DFT results

Within PET-MAD-S 1.6 (machine-learned potential), GeSiN2O (Cm) (-0.75% biaxial strain in the (100) plane) is found to have a strain energy per atom of 1.403 meV per atom and a half-trace of the in-plane stress tensor (compression negative) of -2.360 GPa.

Within rVV10, TiTaSe4 (P-3m1) (remark: doubtful: it includes the strain energy of another functional's geometry) is found to have a ΔE_f of -0.89 eV per atom.

Within DFT (PBE), SrSc2HfO6 (Imm2) is found to have a hole effective mass m_h* harmonically averaged over directions of 1.197 m_0.

Within DFT (PBE), Ni2Ga (P63/mmc) is found to have a ΔE_f of -0.33 eV per atom.

InGaNSb (R3m) (+2.4% (10-10) biaxial strain, out-of-plane dimension fixed) was studied in DFT (PBE), where its density of states within about 0.2 eV of the Fermi energy equals 0.263 states/eV per atom and its half-trace of the in-plane stress tensor (compression negative) equals 2.913 GPa.

Mn2IrPd (P4/mmm) was studied in DFT (PBE) (remark: not the ground state), where its atomic volume equals 14.7 Å^3/atom.

BST50 (I4mm) ([001], [100] shear strain component = +1.5%) was studied in DFT (PBE) (remark: doubtful), where its hole effective mass m_h* harmonically averaged over directions equals 1.274 m_0.

Hf2ZrTiN4 (P2/m) (+2% biaxial strain in the (001) plane, other dimensions held) was studied in DFT (PBE), where its average nearest-neighbor distance equals 2.264 Å, its minimum first-shell coordination distance d_min of N equals 2.250 Å and its maximum distance from N to its first-shell neighbors equals 2.306 Å.

RuNi2Cd (Fm-3m) was studied in PET-OMat-S (machine-learned potential), where its atomic volume equals 13.9 Å^3/atom.

Zn5Se2Te3 (R3m) was studied in PET-OMAD-S (machine-learned potential), where its ΔE_f equals -0.49 eV per atom.

Within DFT (PBE), Sn3As2 (Pn-3m) (remark: doubtful: the k-mesh, or the interpolation on it, may be too coarse) is found to have a density of states within about 0.2 eV of the Fermi energy of 0.281 states/eV per atom.

TiMo3N4 (P2/m) ((001) biaxial strain, ε = -0.8%) was studied in SevenNet-l3i5 (machine-learned potential), where its atomic volume equals 10.0 Å^3/atom.

Measurements on unstrained Ni3Fe (Cu3Au type, Pm-3m) find a saturation moment per atom of 1.2 μB (ordered, approximate). awaruite (Ni3Fe) (+1% axial strain in the [001] direction) was studied in DFT-LDA, where its net magnetization equals 1.14 μ_B/atom.

Within DFT (PBEsol), hafnium germanate (Pmn21) is found to have a ΔE_f of -2.55 eV per atom.

CoNiGeSi (Pm) was studied in MACE-MPA-0 (machine-learned potential), where its K_0 equals 162 GPa.

Within DFT (PBEsol), WNiSi2 (P4/mmm) is found to have a ρ of 9.855 g cm⁻³, an average nearest-neighbor distance of 2.543 Å, a lattice constant a of 4.013 Å, a c of 3.125 Å and an average W-site bond length (12 nearest neighbors) of 2.641 Å.

Within PET-OMAD-S (machine-learned potential), Si5CGe4 (I-4m2) (+2% (001) biaxial strain, out-of-plane dimension fixed) is found to have a strain energy per atom of 9.376 meV per atom and a half-trace of the in-plane stress tensor (compression negative) of 3.861 GPa.

Within TPSS, SmLuCl6 (P-6) is found to have a density of states within about 0.2 eV of the Fermi energy of 0.855 states/eV per atom, a spin polarisation of the electronic states near the Fermi level of 100 % and a largest atomic spin magnetic moment of 4.944 Bohr magnetons.

HfZr3Se8 (C2/m) was studied in r2SCAN meta-GGA, where its lattice constant a equals 16.27 Å, its lattice parameter b equals 3.857 Å, its c equals 12.15 Å, its ρ equals 5.755 g cm⁻³, its average nearest-neighbor distance equals 2.677 Å and its angle β between the conventional lattice vectors a and c equals 124.9 °.

Pb7Bi4Se13 (C2/m) was studied in r²SCAN+rVV10, where its hole effective mass m_h* harmonically averaged over directions equals 0.676 m_0.

Within DFT-LDA, SrCdZnAs2 (P3m1) ((0001) biaxial strain, ε = +3%) is found to have a calculated E_gap of 0.00 eV.

HfCoNiSi2 (I-4m2) (-1.5% axial strain in the [001] direction) was studied in MACE-MPA-0 (machine-learned potential), where its atomic volume equals 13.5 Å^3/atom.

Sn3Si (P3m1) (-1% biaxial strain in the (0001) plane) was studied in DFT (PBE), where its strain energy per atom equals 2.453 meV per atom and its half-trace of the in-plane stress tensor (compression negative) equals -1.081 GPa.

Within HSE06@PBE, AlLuO3 (C2/m) is found to have a calculated E_g (direct) of 4.725 eV.